Fe₄Pt₉Au₃ [Pm3̄m, No. 221] by r2SCAN meta-GGA -> gain of a non-collinear order over the lowest collinear one 0.0 meV per magnetic atom, gain of a non-collinear order with the crystal held 0.0 meV per magnetic atom, gain of a non-coplanar order over the lowest flat or collinear one 0.0 meV per magnetic atom, gain of the lowest order found, collinear or not, over the try's own 0.0 meV per magnetic atom, net moment per magnetic atom with spins free to turn 0.00 μB, magnetisation with spins free to turn 0.00 T
BeMn₄S₅ [P3m1, No. 156] by r2SCAN meta-GGA -> gain of a non-collinear order over the lowest collinear one 1.6 meV per magnetic atom, gain of a non-collinear order with the crystal held 1.8 meV per magnetic atom, gain of the lowest order found, collinear or not, over the try's own 1.6 meV per magnetic atom, lead of the lowest order, collinear or not, over parallel spins 204 meV per magnetic atom
NiAs-type CoSe [P63/mmc] by r2SCAN meta-GGA -> gain of a non-collinear order over the lowest collinear one 17.7 meV per magnetic atom, gain of a non-collinear order with the crystal held 16.2 meV per magnetic atom, gain of a non-coplanar order over the lowest flat or collinear one 0.0 meV per magnetic atom, gain of the lowest order found, collinear or not, over the try's own 17.7 meV per magnetic atom, lead of the lowest order, collinear or not, over parallel spins 18 meV per magnetic atom
Mn₇O₈ [Fm3̄m, No. 225] by r2SCAN+U -> gain of a non-collinear order over the lowest collinear one 0.0 meV per magnetic atom, gain of a non-collinear order with the crystal held 0.0 meV per magnetic atom, gain of a non-coplanar order over the lowest flat or collinear one 0.0 meV per magnetic atom, gain of the lowest order found, collinear or not, over the try's own 0.5 meV per magnetic atom, net moment per magnetic atom with spins free to turn 0.00 μB, magnetisation with spins free to turn 0.00 T
LaCrO₃ [R3̄c, No. 167] by r2SCAN+U -> gain of a non-collinear order over the lowest collinear one 0.0 meV per magnetic atom, gain of a non-collinear order with the crystal held 0.0 meV per magnetic atom, gain of a non-coplanar order over the lowest flat or collinear one 0.0 meV per magnetic atom, gain of the lowest order found, collinear or not, over the try's own 0.0 meV per magnetic atom, net moment per magnetic atom with spins free to turn 0.00 μB, magnetisation with spins free to turn 0.00 T
CuGeO₃ [P2/m, No. 10] by r2SCAN meta-GGA -> gain of a non-collinear order over the lowest collinear one 0.0 meV per magnetic atom, gain of a non-collinear order with the crystal held 0.0 meV per magnetic atom, gain of a non-coplanar order over the lowest flat or collinear one 0.0 meV per magnetic atom, gain of the lowest order found, collinear or not, over the try's own 0.0 meV per magnetic atom, net moment per magnetic atom with spins free to turn 0.00 μB, magnetisation with spins free to turn 0.00 T
Mn6FeAlSi2 [I4/m] by r2SCAN meta-GGA -> gain of a non-collinear order over the lowest collinear one 0.0 meV per magnetic atom, gain of a non-collinear order with the crystal held 0.0 meV per magnetic atom, gain of a non-coplanar order over the lowest flat or collinear one 0.0 meV per magnetic atom, gain of the lowest order found, collinear or not, over the try's own 0.0 meV per magnetic atom, net moment per magnetic atom with spins free to turn 0.60 μB, magnetisation with spins free to turn 0.40 T
Mn₅FeAl₂ [P4̄m2, No. 115] by r2SCAN+rVV10 -> gain of a non-collinear order over the lowest collinear one 44.5 meV per magnetic atom, gain of a non-collinear order with the crystal held 37.0 meV per magnetic atom, gain of a non-coplanar order over the lowest flat or collinear one 0.0 meV per magnetic atom, gain of the lowest order found, collinear or not, over the try's own 44.5 meV per magnetic atom, angle between the nearest spins that lie on no one line 154 °, net moment per magnetic atom with spins free to turn 0.65 μB